| compound | symmetry | case | theory | remark | result | observed |
|---|---|---|---|---|---|---|
| Ti6TaAl5 | P2/m, no. 10 | - | r²SCAN | - | DOS within ~0.4 eV of EF 0.770 states/eV per atom | - |
| ZrSn3S8 | P3m1 | - | rev-vdW-DF2 | - | hole effective mass (harmonic mean over directions) 1.104 mₑ | - |
| Mn3Si2 | R-3m, no. 166 | - | r²SCAN | - | DOS within ~0.2 eV of EF 0.579 states/eV per atom; spin polarisation of the electronic states near the Fermi level 14.10 %; largest atomic spin magnetic moment 1.800 μ_B | - |
| Sc4Si3GeO14 | R-3m, no. 166 | - | MS-B86bl | - | onset energy of strong light absorption (abs. coeff. 10/μm) 5.192 eV; power reflection coefficient at 589 nm 12.50 %; refractive index n (λ = 589 nm) 2.094; extinction coefficient k at 589 nm 0.000; refractive index n (λ = 193 nm) 2.433; extinction coefficient k at 193 nm 0.984 | - |
| Mg4Zn4S7Se | P3m1, no. 156 | +3% (10-10) biaxial strain, out-of-plane dimension fixed | GGA-PBEsol | - | E_strain 16.30 meV/atom; average of the two in-plane principal stresses (tension taken as positive) 3.991 GPa | - |
| OsPd8 | I4/mmm, no. 139 | - | r²SCAN | - | incompressibility 197 GPa | - |
| NaCu2LaP2 | P-3m1, no. 164 | - | r²SCAN | - | DOS within ~0.2 eV of EF 0.109 states/eV per atom | - |
| CsNaBi2Ti4O12 | Amm2 | -1.5% biaxial strain in the (001) plane | HSE | - | theoretical minimum direct band gap 4.143 eV; E_strain 3.994 meV/atom; average of the two in-plane principal stresses (tension taken as positive) -2.894 GPa | - |
| FeNiMn2O6 | R3, no. 146 | fixed FeNiTi2O6 cell | HSE | - | magnetization M 1.20 μB per atom | - |
| YRu12B6 | R-3m, no. 166 | - | LDA+SOC | - | formation energy -0.21 eV per atom | - |
| Sr4ZnCdSi4O2S12 | P-4, no. 81 | - | r²SCAN | - | atomic volume 23.0 Å3/atom | - |
| MgTaAg6 | P4/mmm | on the lattice of MgTaPd6 | HSE | - | incompressibility 214 GPa | - |
| YFeO3 | P4mm, no. 99 | - | HSE | not the ground state | largest atomic spin magnetic moment 4.179 μ_B | - |
| C6H14N4O4Te2 | P-1 | - | r²SCAN+D3(BJ) | - | density 2.186 g/cm^3; mean NN distance 1.173 angstrom; lattice constant a 6.182 angstrom; cell length b 7.851 angstrom; lattice parameter c 8.539 angstrom; average first-shell bond length around the Te site 2.096 angstrom | - |
| In2Ga3As5 | Imm2 | +2% biaxial strain in the (001) plane | revPBE0 | - | theoretical minimum direct band gap 1.105 eV | Ga0.6In0.4As (alloy, F-43m): band gap 0.9 eV (polycrystal, direct, n-type, extrapolated to 0 K, optical absorption) |
| PbCdZnSe3 | P3m1 | - | r²SCAN | - | hole effective mass (harmonic mean over directions) 0.640 mₑ | - |
| Cs4Te3Se | Pm | - | HSE | - | onset energy of strong light absorption (abs. coeff. 10/μm) 2.437 eV; power reflection coefficient at 589 nm 17.74 %; refractive index n (λ = 589 nm) 2.455; extinction coefficient k at 589 nm 0.012; refractive index n (λ = 193 nm) 1.590; extinction coefficient k at 193 nm 1.468 | - |
| WSn2 | Fddd, no. 70 | - | GGA-PBEsol | - | incompressibility 140 GPa | - |
| PdSBr | C2/m, no. 12 | - | LAK | - | theoretical E_gap 0.87 eV | - |
| NaBaCoH6 | F-43m, no. 216 | - | HSE | - | theoretical E_gap 4.41 eV | - |
| Ti2TaAlIr4Ru8 | Fmm2 | - | r²SCAN | - | formation energy -0.36 eV per atom | - |
| Zr2TaTe6 | C2/m, no. 12 | - | r²SCAN+D3(BJ) | - | DOS within ~0.2 eV of EF 0.432 states/eV per atom | - |
| Hg2Cd3Se4Te | Imm2, no. 44 | under biaxial strain of +1% in the (100) plane | r²SCAN | - | E_strain 1.233 meV/atom; average of the two in-plane principal stresses (tension taken as positive) 0.734 GPa | - |
| Ti2InSi | P4/mmm, no. 123 | - | LDA | - | DOS within ~0.2 eV of EF 0.601 states/eV per atom; average electron speed at the Fermi level 3.290 10⁵ m/s | - |
| Hf2WS4Se2 | Cm, no. 8 | - | rev-vdW-DF2 | - | density 7.245 g/cm^3; mean NN distance 2.509 angstrom; lattice constant a 18.23 angstrom; cell length b 3.488 angstrom; lattice parameter c 5.962 angstrom; interaxial angle β in the conventional cell 90.25 deg | - |
| WP2 | C2/m, no. 12 | shear strain of +3.38% between the [010] and [100] directions | TM | - | DOS within ~0.2 eV of EF 0.292 states/eV per atom | - |
| α-PbO2-type SnO2 | - | - | HSE | doubtful | hole effective mass (harmonic mean over directions) 1.504 mₑ | - |
| Co3PdSe4S4 | C2/m, no. 12 | - | HSE | - | theoretical E_gap 0.00 eV | - |
| Al4BN4As | R3m, no. 160 | - | r²SCAN+rVV10 | - | lattice constant a 2.946 angstrom; lattice parameter c 46.65 angstrom; density 3.546 g/cm^3; mean NN distance 1.855 angstrom | - |
| TiSn3S8 | P3m1, no. 156 | -1% uniaxial deformation along [1-100] | r²SCAN+D3(BJ) | - | theoretical minimum direct band gap 0.819 eV | - |
| Rb2NaHoF6 | I4/m | - | CAM-B3LYP | - | magnetization M 0.40 μB per atom | - |
| AgCNS | C2/c | - | r²SCAN | - | hole effective mass (harmonic mean over directions) 1.360 mₑ | - |